Computed values

At the ωB97M-V/C-PCM//B3LYP-D4 level, the aqueous cleavage of the Si-O bond of Si(OSiH3)(OH)2-OSiH3 (a cluster model of SiO2) by HF2⁻ (3 further explicit waters, etchant at 1 mol/L, associative path) (remark: this method missed its lab check) shows a Gibbs energy of the reactant complex relative to the separated reactants (25 °C) of 12.4 kJ/mol, a Gibbs energy of the first transition state relative to the separated reactants (Si-F forms and H transfer, 25 °C) of 50.9 kJ/mol, a Gibbs energy of the first intermediate relative to the separated reactants (adduct, 25 °C) of 35.8 kJ/mol, a Gibbs energy of the second intermediate relative to the separated reactants (adduct, 25 °C) of 38.6 kJ/mol, a Gibbs energy of the third transition state relative to the separated reactants (Si-O breaks, 25 °C) of 40.1 kJ/mol and a Gibbs energy of the product complex relative to the separated reactants (25 °C) of 17.2 kJ/mol.

According to r²SCAN, a C dangling bond (backed by three Si) near the interface of SiO2 on the polar faces of 4H-SiC (model 2) (0.8 Å into the 4H-SiC from interface 2, the C face, (000-1), of 4H-SiC against SiO2, total charge 0, reaction: C• + H2 → C-H + H) (remark: one path at one site in one model; only H's modes are counted; the same calculation in HSE06 missed its lab check) has a zero-point correction to the forward barrier (with hydrogen) of -0.027 eV, a zero-point correction to the forward barrier (with deuterium) of -0.019 eV, a zero-point correction to the reverse barrier (with hydrogen) of -0.008 eV, a zero-point correction to the reverse barrier (with deuterium) of -0.006 eV, a zero-point correction to the reaction energy (with hydrogen) of -0.019 eV and a zero-point correction to the reaction energy (with deuterium) of -0.013 eV.

At the harmonic transition-state theory on rev-vdW-DF2 level, the reaction MoOF4* + B* → MoOF3* + BF* on Mo(110) (remark: this method missed its lab check on barriers) shows a log10 of the forward rate constant in s⁻¹ (200 °C, per site at unit coverages) of 6.1, a log10 of the forward rate constant in s⁻¹ (300 °C, per site at unit coverages) of 7.3, a log10 of the forward rate constant in s⁻¹ (400 °C, per site at unit coverages) of 8.1 and a log10 of the backward rate constant in s⁻¹ (300 °C, per site at unit coverages) of -2.1.

According to r2SCAN on r2SCAN+rVV10 geometries, a C atom (in C4H10O3P; bonded to 2 H and 2 C; C-C 1.52 to 1.53 Å) of reacted BuPO3H2 (split into C4H10O3P (on Si) and H (on O)) on dried a-SiO₂ with strained, exposed Si atoms and 1.4 free OH groups per nm² (coverage 0.69 per nm²) (remark: one small patch, and a learned potential made the glass; the surface is metastable, as it has a lower form; other products may be lower) has a Bader charge of C (ground state) of 0.07 e, a Bader charge of C (with the core hole, counting its charge) of -1.07 e and an adsorbate's gain of Bader electrons with the core hole (which overstates the charge transfer) of 0.06.

According to r2SCAN+rVV10, a C atom (bonded to 3 H and Pt) of intact adsorbed Pt(MeCp)Me3 on bare Ru(0001) (coverage 0.99 per nm²) (remark: partly dissociated, with a bond stretched by over 18%; at best metastable, as a reacted form is lower) has a bond length C-H of 1.09 Å, a bond length C-Pt of 2.13 Å and a height above the adsorbate-free surface's top heavy atom of 4.6 Å.

According to PBEsol ΔSCF on r2SCAN+rVV10 geometries, a C atom (bonded to 3 H and N; C-N 1.48 Å) of intact adsorbed (3-dimethylaminopropyl)dimethylindium on bare amorphous InGaZnO4 (coverage 0.86 per nm²) (remark: its lab check passed, but had no case like this; one small patch, and a learned potential made the glass; partly dissociated, with a bond stretched by over 18%; at best metastable, as a reacted form is lower) has a core-level C 1s binding energy (from the vacuum level of the adsorbate-free surface, calibrated to one measured line) of 292.32 eV.

According to r2SCAN+rVV10, polar orthorhombic (Pca21) ZrO₂ with Y on 6.25% of the cation sites and Ta on 6.25% of the cation sites ((001) film at +2% biaxial strain, one quasi-random Zr28Y2Ta2O64 cell, uniform polarization reversal through the tetragonal structure) (remark: the tetragonal structure is no minimum here, so the path may pass by others) has a mean travel of the anions relative to the cations of 0.513 Å and an effective charge of an anion over its travel of -1.89 e.

At the scalar-relativistic CCSD(T) level, a two-atom system of uncharged Li and Pt in free space (lowest electronic state found, relative to the separate atoms) (remark: not checked against measurements; lacks spin-orbit coupling, which matters here) shows an interaction energy (1.3 Å apart) of 5.319 eV, an interaction energy (1.4 Å apart) of 2.751 eV, an interaction energy (1.5 Å apart) of 1.061 eV, an interaction energy (1.6 Å apart) of -0.145 eV and an interaction energy (1.8 Å apart) of -2.033 eV.

According to CCSD(T)//PBE0-D3(BJ), the gas-phase reaction Ti(CH2tBu)Cl3 → TiCl3 + CH2tBu has a bond dissociation enthalpy at 298 K of 223.6 kJ/mol.

At the PBEsol level, tetragonal (P42/nmc) ZrO₂ co-doped with La on 6.25% and Y on 6.25% of the cation sites, with compensating vacancies on 3.12% of the O sites (stress-free, one quasi-random Zr28La2Y2O62 cell) (remark: not checked against measurements) shows a shortest edge of the pseudocubic cell of 5.128 Å, a middle edge of the pseudocubic cell of 5.128 Å and a longest edge of the pseudocubic cell of 5.167 Å.

According to ωB97M-V/SMD//B3LYP-D4, the aqueous cleavage of the Si-O bond of SiH(OH)2-OSiH3 (a cluster model of hydrogen silsesquioxane) by water (helped by H3PO4) (3 further explicit waters, etchant at 1 mol/L, associative path) (remark: this method missed its lab check) has an electronic energy of the reactant complex relative to the separated reactants of -52.3 kJ/mol, an electronic energy of the first transition state relative to the separated reactants (Si-O forms) of -5.7 kJ/mol, an electronic energy of the first intermediate relative to the separated reactants (adduct) of -11.5 kJ/mol, an electronic energy of the second transition state relative to the separated reactants (H transfer) of 15.6 kJ/mol, an electronic energy of the second intermediate relative to the separated reactants (adduct) of 12.2 kJ/mol and an electronic energy of the third transition state relative to the separated reactants (Si-O breaks and H transfer) of 20.8 kJ/mol.

At the HSE06 level, the point defect Hf_{Al} in AlN (aluminum nitride) (in its lowest form at each charge) (remark: the spin is unsure; not checked against measurements) shows a relaxation volume (charge -1, Fermi level at the valence band top) of 11.2 Å³, a relaxation volume (charge -1, Fermi level at the conduction band bottom) of 4.2 Å³, a slope of the formation energy with tensile biaxial strain in the (001) plane (charge -1, Fermi level at the valence band top) of -393 meV/%, a slope of the formation energy with tensile strain under uniaxial stress along [100] (charge -1, Fermi level at the valence band top, minimum over orientations) of -141 meV/% and a slope of the formation energy with tensile strain under uniaxial stress along [100] (charge -1, Fermi level at the valence band top, maximum over orientations) of -139 meV/%.

At the scalar-relativistic r2SCAN level, an isolated pair of neutral H and La atoms (lowest electronic state found, the interaction energy over the bare nuclei's repulsion) (remark: not checked against measurements; r2SCAN's free La atom has a configuration that isn't the lowest in CCSD(T)) shows a screening function (1 Å apart) of 0.0157, a screening function (1.1 Å apart) of 0.0104, a screening function (1.2 Å apart) of 0.00633, a screening function (1.3 Å apart) of 0.00322, a screening function (1.4 Å apart) of 0.000618 and a screening function (1.5 Å apart) of -0.00148.

According to ωB97M-V/C-PCM//B3LYP-D4, breaking of the Si–O bond in the SiO₂ model compound Si(OSiH₃)₂F-OSiH₃ by HF combined with HCl under aqueous conditions (3 further explicit waters, etchant at 1 mol/L, its parts already together, associative path) (remark: this method missed its lab check) has a Gibbs energy of the reactant complex relative to the separated reactants (25 °C) of 32.4 kJ/mol, a Gibbs energy of the first transition state relative to the separated reactants (Si-F forms and H transfer, 25 °C) of 74.6 kJ/mol, a Gibbs energy of the first intermediate relative to the separated reactants (adduct, 25 °C) of 60.5 kJ/mol, a Gibbs energy of the second transition state relative to the separated reactants (H transfer, 25 °C) of 59.2 kJ/mol, a Gibbs energy of the second intermediate relative to the separated reactants (adduct, 25 °C) of 47.2 kJ/mol and a Gibbs energy of the product complex relative to the separated reactants (25 °C) of 33.9 kJ/mol.

At the harmonic transition-state theory on r2SCAN+rVV10//rev-vdW-DF2 level, the reaction Co(tmeda)Cl2* + SiCl3* → Co(tmeda)Cl* + SiCl4* on Si-terminated CoSi2(111) (tmeda: tetramethylethylenediamine) (remark: the same calculation in rev-vdW-DF2 missed its lab check on barriers; close to its periodic image, so may depend on the cell's size; further bonds break past the saddle) shows a log10 of the forward rate constant in s⁻¹ (200 °C, per site at unit coverages) of 5.6, a log10 of the forward rate constant in s⁻¹ (300 °C, per site at unit coverages) of 6.7, a log10 of the forward rate constant in s⁻¹ (400 °C, per site at unit coverages) of 7.5 and a log10 of the backward rate constant in s⁻¹ (300 °C, per site at unit coverages) of 13.1.

According to rev-vdW-DF2 with spin-orbit coupling, WS₂ (3 layers, stacked AbA BcB CaC) (sites lettered from the bottom, anions in capitals) (remark: not checked against measurements) has a valence band maximum relative to the vacuum above (at Γ) of -5.478 eV, a share of the valence band maximum on layer 1 from the bottom of 15 %, a share of the valence band maximum on layer 2 from the bottom of 57 %, a share of the valence band maximum on layer 3 from the bottom of 27 %, a conduction band minimum relative to the vacuum above (at 0.53 of the way from Γ to K) of -4.405 eV and a share of the conduction band minimum on layer 1 from the bottom of 43 %.